Computed values

Task: estimate the PBE0-D3(BJ)//ωB97X-D3(BJ) result for gaseous CoClBr2 (name: dibromochlorocobalt) (remark: the triplet is spin-contaminated, so the true gap may differ much).
Answer: relative electronic energy of the triplet (quintet = 0) 0.50 eV

Q: What does B2GP-PLYP-D3(BJ)//ωB97X-D3(BJ) give for gaseous Mo(PMe3)2 (name: bis(trimethylphosphine)molybdenum)?
A: The relative electronic energy of the triplet (quintet = 0) is 0.17 eV.

Task: estimate the ωB97M-V//ωB97X-D3(BJ) result for gaseous CoBr3 (name: cobalt tribromide) (remark: the triplet is spin-contaminated, so the true gap may differ much).
Answer: relative electronic energy of the triplet (quintet = 0) 0.25 eV

Q: What does B2GP-PLYP-D3(BJ)//ωB97X-D3(BJ) give for gaseous FeI2(CO)2 (name: dicarbonyldiiodoiron) (remark: a ground state's spin is unsure)?
A: The relative electronic energy of the triplet (quintet = 0) is 0.19 eV.

Task: estimate the r2SCAN-D4//ωB97X-D3(BJ) result for gaseous Ru(acac)⁻ (quintet, anion of: (acetylacetonato)ruthenium) (remark: the triplet is spin-contaminated, so the true gap may differ much).
Answer: relative electronic energy of the triplet (quintet = 0) 0.32 eV

Task: estimate the ωB97M-V//ωB97X-D3(BJ) result for gaseous CoCl2(tmeda)⁺ (quintet, cation of: dichloro(tetramethylethylenediamine)cobalt).
Answer: relative electronic energy of the triplet (quintet = 0) 0.36 eV

Task: estimate the r2SCAN-D4//ωB97X-D3(BJ) result for gaseous FeO2 (name: iron dioxide) (remark: the triplet is spin-contaminated, so the true gap may differ much; a ground state's spin is unsure).
Answer: relative electronic energy of the triplet (quintet = 0) 0.12 eV

Q: What does ωB97M-V//ωB97X-D3(BJ) give for gaseous ReCl3 (name: rhenium trichloride)?
A: The relative electronic energy of the triplet (quintet = 0) is 0.17 eV.

Task: estimate the B2GP-PLYP-D3(BJ)//ωB97X-D3(BJ) result for gaseous V(NMe2)2⁻ (quintet, anion of: bis(dimethylamido)vanadium) (remark: the triplet is spin-contaminated, so the true gap may differ much; a ground state's spin is unsure).
Answer: relative electronic energy of the triplet (quintet = 0) 0.14 eV

Task: estimate the PBE0-D3(BJ)//ωB97X-D3(BJ) result for gaseous WCl2Br⁻ (quintet, anion of: bromodichlorotungsten) (remark: the triplet is spin-contaminated, so the true gap may differ much).
Answer: relative electronic energy of the triplet (quintet = 0) 0.61 eV

Task: estimate the ωB97M-V//ωB97X-D3(BJ) result for gaseous NiOF⁺ (quintet, cation of: fluorooxonickel) (remark: the triplet is spin-contaminated, so the true gap may differ much; a ground state's spin is unsure).
Answer: relative electronic energy of the triplet (quintet = 0) 0.52 eV

Task: estimate the ωB97M-V//ωB97X-D3(BJ) result for gaseous ReH3 (name: rhenium trihydride) (remark: a ground state's spin is unsure).
Answer: relative electronic energy of the triplet (quintet = 0) 0.09 eV

Q: What does ωB97M-V//ωB97X-D3(BJ) give for gaseous RhS⁺ (quintet, cation of: rhodium monosulfide) (remark: the triplet is spin-contaminated, so the true gap may differ much)?
A: The relative electronic energy of the triplet (quintet = 0) is 0.20 eV.

Q: What does ωB97M-V//ωB97X-D3(BJ) give for gaseous V(NEtMe)2⁻ (quintet, anion of: bis(ethylmethylamido)vanadium) (remark: the triplet is spin-contaminated, so the true gap may differ much)?
A: The relative electronic energy of the triplet (quintet = 0) is 0.15 eV.

Q: What does ωB97M-V//ωB97X-D3(BJ) give for gaseous RuF2(OH)⁻ (quintet, anion of: difluoro(hydroxo)ruthenium) (remark: a ground state's spin is unsure)?
A: The relative electronic energy of the triplet (quintet = 0) is 0.01 eV.

Q: What does PBE0-D3(BJ)//ωB97X-D3(BJ) give for gaseous Mo(dmae)2 (name: bis(2-dimethylaminoethoxo)molybdenum) (remark: a ground state's spin is unsure)?
A: The relative electronic energy of the triplet (quintet = 0) is 0.32 eV.

Task: estimate the r2SCAN-D4//ωB97X-D3(BJ) result for gaseous IrFCl⁺ (quintet, cation of: chlorofluoroiridium) (remark: the triplet is spin-contaminated, so the true gap may differ much).
Answer: relative electronic energy of the triplet (quintet = 0) 0.35 eV

Task: estimate the B2GP-PLYP-D3(BJ)//ωB97X-D3(BJ) result for gaseous RuOCl⁻ (quintet, anion of: chlorooxoruthenium).
Answer: relative electronic energy of the triplet (quintet = 0) 0.36 eV

Task: estimate the r2SCAN-D4//ωB97X-D3(BJ) result for gaseous Nb(OMe) (name: methoxoniobium) (remark: the triplet is spin-contaminated, so the true gap may differ much).
Answer: relative electronic energy of the triplet (quintet = 0) 0.67 eV

Q: What does ωB97M-V//ωB97X-D3(BJ) give for gaseous MoCl2(OH)⁻ (quintet, anion of: dichloro(hydroxo)molybdenum)?
A: The relative electronic energy of the triplet (quintet = 0) is 0.48 eV.

Task: estimate the r2SCAN-D4//ωB97X-D3(BJ) result for gaseous Mo(iPrCp)H2⁻ (quintet, anion of: dihydrido(isopropylcyclopentadienyl)molybdenum) (remark: a ground state's spin is unsure).
Answer: relative electronic energy of the triplet (quintet = 0) 0.16 eV

Q: What does PBE0-D3(BJ)//ωB97X-D3(BJ) give for gaseous Nb(OEt) (name: ethoxoniobium) (remark: the triplet is spin-contaminated, so the true gap may differ much)?
A: The relative electronic energy of the triplet (quintet = 0) is 0.51 eV.

Task: estimate the r2SCAN-D4//ωB97X-D3(BJ) result for gaseous Nb(NEt2) (name: (diethylamido)niobium) (remark: the triplet is spin-contaminated, so the true gap may differ much).
Answer: relative electronic energy of the triplet (quintet = 0) 0.49 eV

Task: estimate the PBE0-D3(BJ)//ωB97X-D3(BJ) result for gaseous Ru(Me-amd)⁻ (quintet, anion of: (N,N'-dimethylacetamidinato)ruthenium) (remark: the triplet is spin-contaminated, so the true gap may differ much).
Answer: relative electronic energy of the triplet (quintet = 0) 0.30 eV

Task: estimate the ωB97M-V//ωB97X-D3(BJ) result for gaseous NbBr2⁻ (quintet, anion of: niobium dibromide) (remark: a ground state's spin is unsure).
Answer: relative electronic energy of the triplet (quintet = 0) 0.07 eV

Task: estimate the B2GP-PLYP-D3(BJ)//ωB97X-D3(BJ) result for gaseous ReO⁻ (quintet, anion of: rhenium monoxide) (remark: the triplet is spin-contaminated, so the true gap may differ much).
Answer: relative electronic energy of the triplet (quintet = 0) 0.43 eV

Task: estimate the r2SCAN-D4//ωB97X-D3(BJ) result for gaseous NiO(OH)⁺ (quintet, cation of: hydroxooxonickel) (remark: the triplet is spin-contaminated, so the true gap may differ much; a ground state's spin is unsure).
Answer: relative electronic energy of the triplet (quintet = 0) 0.11 eV

Task: estimate the PBE0-D3(BJ)//ωB97X-D3(BJ) result for gaseous Nb(SH) (name: (sulfanyl)niobium) (remark: the triplet is spin-contaminated, so the true gap may differ much).
Answer: relative electronic energy of the triplet (quintet = 0) 0.65 eV

Task: estimate the ωB97M-V//ωB97X-D3(BJ) result for gaseous MoCl(PMe3)2⁺ (quintet, cation of: chlorobis(trimethylphosphine)molybdenum).
Answer: relative electronic energy of the triplet (quintet = 0) 0.42 eV

Q: What does r2SCAN-D4//ωB97X-D3(BJ) give for gaseous Co(O)H (name: hydridooxocobalt) (remark: the triplet is spin-contaminated, so the true gap may differ much)?
A: The relative electronic energy of the triplet (quintet = 0) is 0.88 eV.

Q: What does PBE0-D3(BJ)//ωB97X-D3(BJ) give for gaseous Nb(SH)2⁻ (quintet, anion of: bis(sulfanyl)niobium) (remark: a ground state's spin is unsure)?
A: The relative electronic energy of the triplet (quintet = 0) is 0.38 eV.

Task: estimate the r2SCAN-D4//ωB97X-D3(BJ) result for gaseous CoO2⁻ (quintet, anion of: cobalt dioxide) (remark: the triplet is spin-contaminated, so the true gap may differ much).
Answer: relative electronic energy of the triplet (quintet = 0) 0.37 eV